Calculated properties

Formula & Space group & System & experimental value & Functional & Remark & Result \\
\hline
hexagonal NbVN$_{2}$ & P-6m2, hexagonal & - & - & LAK & doubtful & mean density of states in a window of roughly ±0.2 eV centred on E$_{F}$ 0.083 states/eV per atom \\
cubic silver & Fm-3m, cubic & - & density = 10490 kg/m³, or 10.49 g/cm³ (>99% pure), a = 4.09 Å (fcc, 300 K, derived from recommended density) & r2SCAN meta-GGA & - & mass density 10.34 g/cm3; average nearest-neighbor distance ⟨d$_{NN}$⟩ 2.904 Å; lattice parameter a 4.107 Å; shortest Ag–X distance (X any atom) 2.904 Å \\
orthorhombic Cu$_{6}$Cl$_{5}$I & Cmmm, orthorhombic & - & - & PET-OMat-S (machine-learned potential) & - & wavenumber of the lowest-lying optical phonon at the Brillouin zone centre (negative if imaginary) -90.29 1/cm \\
hexagonal CsTaS$_{3}$ & P6$_{3}$mc, hexagonal & under biaxial strain of -1% in the (0001) plane & - & r2SCAN meta-GGA & - & calculated bandgap 0.7 eV \\
TiOF2 & P4/mmm & - & TiOF2 (cubic, Pm-3m): density = 3.09 g/cm³ (X-ray diffraction) & DFT-LDA & - & lattice parameter a 3.856 Å; cell parameter along the c axis 3.645 Å; mass density 3.121 g/cm3; average nearest-neighbor distance ⟨d$_{NN}$⟩ 1.875 Å; minimum first-shell distance around O 1.822 Å; maximum first-shell bond length around oxygen 1.822 Å \\
WMoO6 & P4/mmm & - & - & SevenNet-l3i5 (machine-learned potential) & - & wavenumber of the lowest-lying optical phonon at the Brillouin zone centre (negative if imaginary) -283.2 1/cm \\
tetragonal SnBi$_{2}$Se$_{4}$ & I-4m2, tetragonal & - & - & PET-OMat-S (machine-learned potential) & without LO-TO splitting & highest Γ-point phonon frequency 136 1/cm \\
rhombohedral In$_{2}$AlGaNAs$_{3}$ & R3m, rhombohedral & - & - & DFT (PBE) & - & formation energy from the elements 0.0 eV/atom \\
cubic silver tantalate & Pm-3m, cubic & under biaxial strain of -3% in the (001) plane & unstrained AgTaO3 (perovskite type): density = 9.244 g/cm³ (X-ray cell volume) & DFT (PBEsol) & - & mass density 9.463 g/cm3; average nearest-neighbor distance ⟨d$_{NN}$⟩ 2.095 Å; minimum first-shell distance around Ag 2.713 Å; maximum first-shell bond length around silver 2.777 Å; strain component in the direction normal to (001) 1.545 % \\
L12 Ni3Ge & Pm-3m & - & - & DFT (PBEsol) & - & bulk modulus 221 GPa \\
tetragonal Ag$_{2}$Cr$_{2}$MnO$_{7}$ & P-42$_{1}$m, tetragonal & - & - & r2SCAN meta-GGA & - & max. atomic spin moment m$_{s}$ 4.310 μB \\
MgZnO2 & P3m1 & +1.2% uniaxial strain along [0001] & - & DFT (PBE) & - & volume per atom 12 Å³/atom \\
orthorhombic In$_{5}$Al$_{2}$NAs$_{6}$ & Imm2, orthorhombic & - & - & DFT (PBEsol) & - & mass density 5.298 g/cm3; average nearest-neighbor distance ⟨d$_{NN}$⟩ 2.484 Å; lattice parameter a 4.119 Å; unit-cell edge length b 4.120 Å; cell parameter along the c axis 40.32 Å; average nearest-neighbor distance at the 4-coordinate N site 2.283 Å \\
O3-sodium cobalt oxide & - & - & - & HSEsol & - & calculated bandgap 4.0 eV \\
rhombohedral MgZn$_{4}$S$_{4}$Se & R3m, rhombohedral & under biaxial strain of +1.5% in the (10-10) plane & - & DFT (PBEsol) & - & harmonic mean of the directional hole effective masses 0.397 m₀; E(ε) − E(0) 3.169 meV per atom; average in-plane stress (tensile positive) 1.771 GPa \\
L12 yttrium trialuminide & - & - & - & PET-OMat-S (machine-learned potential) & - & wavenumber of the lowest-lying optical phonon at the Brillouin zone centre (negative if imaginary) 166.3 1/cm \\